We ran TM on rhombohedral LiBa5Nb4O15 (R-3m) and found that its density of states within about 0.4 eV of the Fermi energy is 0.150 states/eV per atom. We ran r2SCAN+D3(BJ)-ATM on tetragonal La2YRh4Sb3 (P-4m2) and found that its density of states within about 0.4 eV of the Fermi energy is 0.682 states/eV per atom. When a neutral germanium-on-arsenic antisite in trigonal Hf6GeAs2 (P31m) (periodic cell with 27 atoms) is calculated with hybrid DFT (HSE06), the density of states within about 0.4 eV of the Fermi energy is 0.241 states/eV per atom. When Al substituting for Ga in LaCu2GaGe (P4/nmm) (12.5% Al) is calculated with DFT (PBEsol), the density of states within about 0.4 eV of the Fermi energy is 0.416 states/eV per atom.